{"compound": "orthorhombic samarium iron arsenide Sm2Fe3As4", "space_group": "Ibam", "method": "PBE", "ΔHf [eV/atom]": -0.71}
{"compound": "cubic intermetallic AuAg", "space_group": "Fd-3m", "method": "PBE", "ρ_calc [g/cm^3]": 14.19, "mean nearest-neighbor separation [Å]": 2.933, "cell parameter a [Å]": 8.295}
{"compound": "monoclinic zinc tin trioxide", "space_group": "C2/m", "system": "under uniaxial strain of +4.5% in the [001] direction", "method": "PET-OMat-S (machine-learned potential)", "volume [Å^3/atom]": 13.0}
{"compound": "orthorhombic PbHgSSe", "space_group": "Pmm2", "method": "PBEsol", "cell parameter a [Å]": 4.246, "cell length b [Å]": 5.654, "c lattice constant [Å]": 4.211, "ρ_calc [g/cm^3]": 8.523, "mean nearest-neighbor separation [Å]": 2.737, "smallest first-neighbour distance of lead [Å]": 2.827}